Simulation summary

- Co(0001) (clean surface), surface Co atom (bonded to 9 Co, and to 2 C and Co of the adsorbate; 0.3 Å above the adsorbate-free surface's top heavy atom) beside the adsorbed product of the step CCTBA → CO* + C11H10Co2O5* (CCTBA dissociates at its Co-C bond), coverage 1.19 per nm²: PBEsol ΔSCF on r²SCAN+rVV10 geometries (remark: its lab check passed, but had no case like this; the product may have lower forms; about the mean of a spin-split line) ΔBE(Co 2p3/2) vs. the substrate peak -0.34 eV